wurtzite AlN with Zn on 8.33% of the cation sites and Hf on 8.33% of the cation sites, (0001) film at 0% biaxial strain, one quasi-random Al40Zn4Hf4N48 cell, lowest unconstrained path found for polarization reversal in 48 formula units by r2SCAN+rVV10 (remark: not checked against measurements) -> polarization switching barrier 83.1 meV per formula unit
polar orthorhombic HfO2 (space group Pca2_1) with 3.12% of the cations replaced by Sc and 3.12% by P, fully relaxed, one Hf30ScPO64 SQS, uniform switching through the tetragonal P4_2/nmc structure by DFT-PBEsol (remark: not checked against measurements; the tetragonal structure is distorted) -> polarization switching barrier 46.9 meV per formula unit, ΔE(reversed − initial), same dopant site occupancy -0.1 meV per formula unit, c-axis spontaneous polarization, half the polarization change on switching 48.9 μC/cm2
Lu-doped polar orthorhombic HfO2 (Pca2₁) with Lu on 6.25% of cation sites and charge-compensating vacancies on 1.56% of O sites, ε = 0% (biaxial), (001) film, Hf30Lu2O63 SQS supercell, uniform P reversal along the tetragonal-mediated path by DFT-PBEsol (remark: not checked against measurements) -> polarization switching barrier 66.1 meV per formula unit, ΔE(reversed − initial), same dopant site occupancy 10.7 meV per formula unit, c-axis spontaneous polarization, half the polarization change on switching 50.1 μC/cm2
La-doped polar orthorhombic HfO2 (Pca2₁) with La on 6.25% of cation sites and charge-compensating vacancies on 1.56% of O sites, ε = -2% (biaxial), (111) film, Hf30La2O63 SQS supercell, uniform P reversal along the tetragonal-mediated path by DFT (LDA) (remark: not checked against measurements) -> polarization switching barrier 65.2 meV per formula unit, ΔE(reversed − initial), same dopant site occupancy 50.5 meV per formula unit, c-axis spontaneous polarization, half the polarization change on switching 51.1 μC/cm2
GaN (wurtzite), Zn content 37.5% and W content 12.5% of cation sites, σ = 0, Ga24Zn18W6N48 SQS (one configuration), homogeneous P reversal, wurtzite → h-BN-like → inverted wurtzite by DFT (LDA) (remark: not checked against measurements; a structure has almost no gap, so the k-mesh may be too coarse; an electronic state is unsure) -> polarization switching barrier 203.5 meV per formula unit, ΔE(reversed − initial), same dopant site occupancy 8.9 meV per formula unit
polar orthorhombic (Pca21) ZrO2 with Al on 6.25% of the cation sites and compensating vacancies on 1.56% of the O sites, with the dopants filling adjacent cation planes in turn, normal to the polar phase's b axis, stress-free, Zr30Al2O63 cell, uniform polarization reversal with oxygen crossing the cation planes, through Pbcm by DFT (LDA) (remark: not checked against measurements) -> polarization switching barrier 143.6 meV per formula unit, ΔE(reversed − initial), same dopant site occupancy 0.1 meV per formula unit, c-axis spontaneous polarization, half the polarization change on switching 73.9 μC/cm2
polar orthorhombic (Pca21) ZrO2 with Sc on 3.12% of the cation sites and Cl on 1.56% of the anion sites, stress-free, one quasi-random Zr31ScO63Cl cell, uniform polarization reversal through the tetragonal structure by DFT-PBEsol (remark: not checked against measurements) -> polarization switching barrier 51.5 meV per formula unit, ΔE(reversed − initial), same dopant site occupancy 8.6 meV per formula unit, c-axis spontaneous polarization, half the polarization change on switching 53.6 μC/cm2
polar orthorhombic ZrO2 (space group Pca2_1) with 3.12% of the cations replaced by Si and 3.12% by Ti, stress-free, single Zr30SiTiO64 special quasirandom structure, collective polarization reversal through the Pbcm intermediate with oxygen crossing the cation planes by DFT-r2SCAN (remark: not checked against measurements; the polar phase is strongly distorted) -> polarization switching barrier 150.6 meV per formula unit, ΔE(reversed − initial), same dopant site occupancy 10.9 meV per formula unit, c-axis spontaneous polarization, half the polarization change on switching 79.9 μC/cm2
Pca2₁ Hf0.5Zr0.5O2, ε = -3% (biaxial), (011) film, Hf16Zr16O64 SQS supercell, uniform P reversal along the tetragonal-mediated path by r2SCAN+rVV10 (remark: not checked against measurements) -> polarization switching barrier 52.7 meV per formula unit, c-axis spontaneous polarization, half the polarization change on switching 59.6 μC/cm2, out-of-plane P_s 43.4 μC/cm2
Gd-doped polar orthorhombic Hf0.5Zr0.5O2 (Pca2₁) with Gd on 6.25% of cation sites and charge-compensating vacancies on 1.56% of O sites, (001) epitaxial film, biaxial strain of +2%, alloy modelled by one Hf15Zr15Gd2O63 SQS, spatially uniform switching where the spacer layers turn polar and the polar layers turn into spacers by HSE06 on r2SCAN+rVV10 geometries (remark: not checked against measurements; the path passes a structure below both polar states; probably an upper bound; may be too low, as this method's own top may lie elsewhere) -> polarization switching barrier 6.6 meV per formula unit
wurtzite AlN with Mg on 16.7% of the cation sites and Si on 16.7% of the cation sites, (0001) film at 0% biaxial strain, one quasi-random Al32Mg8Si8N48 cell, lowest unconstrained path found for polarization reversal in 48 formula units by DFT (LDA) (remark: not checked against measurements) -> polarization switching barrier 87.6 meV per formula unit
polar o-HfO2 with 12.5% of the cations replaced by Ce, (111) epitaxial film, biaxial strain of 0%, alloy modelled by one Hf28Ce4O64 SQS, spatially uniform switching where the spacer layers turn polar and the polar layers turn into spacers by DFT-r2SCAN (remark: not checked against measurements; another path to the same state is lower) -> polarization switching barrier 55.1 meV per formula unit
wurtzite ZnO doped with 8.33% Be on the cation sites, (0001) film, in-plane biaxial strain 0%, a single quasi-random Zn44Be4O48 configuration, best (lowest) unconstrained path found for reversing P in 48 f.u. by DFT-r2SCAN (remark: not checked against measurements) -> polarization switching barrier 58.1 meV per formula unit
polar orthorhombic (Pca21) Hf0.75Zr0.25O2 with Si on 6.25% of the cation sites, stress-free, one quasi-random Hf23Zr7Si2O64 cell, uniform polarization reversal through the tetragonal structure by r2SCAN+rVV10 (remark: not checked against measurements; the path passes a structure below both polar states; the tetragonal structure is distorted) -> polarization switching barrier 17.9 meV per formula unit
AlN (wurtzite), Zn content 16.7% and Si content 16.7% of cation sites, (0001) film, in-plane biaxial strain 0%, a single quasi-random Al32Zn8Si8N48 configuration, best (lowest) unconstrained path found for reversing P in 48 f.u. by DFT (LDA) (remark: not checked against measurements) -> polarization switching barrier 94.0 meV per formula unit
wurtzite AlN doped with 33.3% Y on the cation sites, (0001) layer under equibiaxial strain of -2%, one Al32Y16N48 special quasi-random cell, domain-wall-free polarity inversion through the h-BN-like layered structure by DFT-r2SCAN (remark: not checked against measurements) -> polarization switching barrier 435.6 meV per formula unit, ΔE(reversed − initial), same dopant site occupancy 3.0 meV per formula unit